Compound & Space group & Functional & Result \\
\hline
scandium aluminum telluride Sc$_{6}$AlTe$_{2}$ & #189 & r²SCAN & CIELAB lightness L* 74; a* (CIELAB colour) 2; CIELAB b* (+ yellow, − blue) 8; chroma C* 8 \\
RbSb$_{2}$Se$_{4}$ & #2 & r²SCAN+rVV10 & electron effective mass along a direction 18° from [100] 0.25 mₑ; electron effective mass at 8° from the normal to the ac plane 1.9 mₑ; electron effective mass m$_{e}$* at 12° from c 2.5 mₑ \\
intermetallic YZr$_{2}$ & #63 & r²SCAN & C44 36.5 GPa; C55 32.6 GPa; C66 33.7 GPa \\
Zn$_{3}$V$_{4}$(PO$_{4}$)$_{6}$ & #2 & HSE06 & calculated minimum direct band gap 3.28 eV \\
barium copper zinc phosphide BaCuZnP$_{2}$ & #12 & r²SCAN & phosphorus 3p occupation number per atom 4.5; E$_{F}$-referenced center of mass of the occupied P 3p partial DOS -2.64 eV \\
intermetallic HfTiMoRh & #216 & r²SCAN & average Bader charge of Hf 1.32 e; average Bader charge of Ti 1.32 e; average Bader charge of Mo -0.90 e; average Bader charge of Rh -1.74 e \\
CH3NH3InI3 & Pm & r²SCAN+rVV10 & N 2p contribution to N(E$_{F}$) in states per eV per N atom 0.001; H 1s contribution to N(E$_{F}$) in states per eV per H atom 0.001; In 5s contribution to N(E$_{F}$) in states per eV per In atom 0.41; In 5p contribution to N(E$_{F}$) in states per eV per In atom 0.10; C 2p contribution to N(E$_{F}$) in states per eV per C atom 0.001; I 5p contribution to N(E$_{F}$) in states per eV per I atom 0.15 \\
intermetallic ZrNi$_{2}$Cu & #59 & r²SCAN & average imaginary part of the interband relative permittivity (800–2500 nm) 33 \\
intermetallic Ca$_{3}$Mg$_{2}$Cu$_{7}$ & #166 & r²SCAN & average Bader charge of Ca 1.31 e; average Bader charge of Mg 1.39 e; average Bader charge of Cu -0.96 e \\
CaFeSbO$_{5}$ & #15 & r²SCAN+U & m$_{e}$* 2.70 mₑ \\
rubidium calcium copper chloride Rb$_{2}$CaCu$_{2}$Cl$_{6}$ & #12 & HSE06 & calculated E$_{gap}$ 4.19 eV \\
ThCr2Si2-type RbCo2Se2 & I4/mmm & r²SCAN & Pugh's ratio B/G 1.55; speed of sound (longitudinal) 3.73 km/s; transverse wave speed c$_{T}$ 2.20 km/s; Debye-averaged speed of sound 2.43 km/s; T$_{D}$ 259 K; minimum lattice thermal conductivity 0.58 W/(m K) \\
V4Fe & C2/m & r²SCAN & interband ε$_{2}$ at 0.5 eV 95; interband ε$_{2}$ at 0.75 eV 67; interband ε$_{2}$ at 1 eV 53; interband ε$_{2}$ at 1.25 eV 42; interband ε$_{2}$ at 1.5 eV 35; interband ε$_{2}$ at 2 eV 27 \\
intermetallic VW$_{4}$Mo$_{2}$ & #2 & r²SCAN & C11 456 GPa; C12 208 GPa; C13 209 GPa; C22 465 GPa; C23 193 GPa; C33 461 GPa \\
Ba6RhZn2 & P21/c & r²SCAN & barium 5p occupation number per atom 6.0; E$_{F}$-referenced center of mass of the occupied Ba 5p partial DOS -14.37 eV; rhodium 4d occupation number per atom 9.1; E$_{F}$-referenced center of mass of the occupied Rh 4d partial DOS -2.06 eV; zinc 3d occupation number per atom 10; E$_{F}$-referenced center of mass of the occupied Zn 3d partial DOS -7.33 eV \\
C$_{6}$H$_{6}$CuIN$_{2}$O & #14 & r²SCAN+rVV10 & C11 30.0 GPa; C12 12.4 GPa; C13 16.2 GPa; C22 26.0 GPa; C23 13.3 GPa; C33 34.4 GPa \\